Task: estimate the AM05 result for TlLiHgTe2 (I-4m2).
Answer: lowest ω_opt(Γ) (< 0 if imaginary) 27.14 cm-1